compound & symmetry & case & method & remark & result & observed \\
\hline
GaGe₂SbTe₆ & R3 & - & r2SCAN+rVV10 & - & magnetization M 0.00 μ_B/atom & - \\
In₂Ag₃TlS₆ & C222 & (001)-oriented surface & r2SCAN+rVV10 & - & specific surface energy 0.44 J/m² & - \\
InBa₂LiTe₃ & P3m1 & - & DD-r2SCANH with spin-orbit coupling & - & difference between the lowest direct and fundamental band gaps (E_dir − E_g) in DD-r2SCANH 0.25 eV & - \\
BaTiO3 & Amm2 & - & DFT (r2SCAN) & - & calculated smallest valence-to-conduction band separation at the same k-point 3.10 eV & BaTiO3 (tetragonal, P4mm): smallest direct gap = 3.13 eV (single crystal, 298 K, from k^2 extrapolation, optical absorption edge) \\
Be₃Ni & Pm-3m & (111)-oriented surface, non-spin-polarized & DFT (r2SCAN) & - & specific surface energy 2.10 J/m² & - \\
Tl2Ti2O7 & P212121 & - & DFT (r2SCAN) & - & D_calc 7.81 g/cm^3; energy relative to competing phases 57 meV atom⁻¹; cohesive energy 5.16 eV atom⁻¹ & - \\
Ti3W2ReSi12 & C222 & - & DFT (r2SCAN) & - & G-modulus 155 GPa; Young's modulus E 368 GPa & - \\
Al₃CuSe & P-3m1 & - & DFT (r2SCAN) & - & D_calc 3.86 g/cm^3; energy relative to competing phases 124 meV atom⁻¹; cohesive energy 3.78 eV atom⁻¹; total density of states (TDOS) at E_F 0.35 per eV per atom & - \\
defect-spinel aluminum sulfide & - & - & r2SCANh & - & calculated bandgap 2.65 eV & Al2S3 (P61): band gap = 4.1 eV \\
Nd7ThB48 & I4/mmm & - & DFT (r2SCAN) & 4f moments left out & magnetization M 0.00 μ_B/atom & - \\
MnCu₂S₂ & C2 & - & DFT (r2SCAN) & - & D_calc 4.75 g/cm^3; energy relative to competing phases 28 meV atom⁻¹; cohesive energy 3.93 eV atom⁻¹ & - \\
ZrNaSe₂ & I4₁/amd & - & DFT (r2SCAN) & - & compression modulus 66 GPa & - \\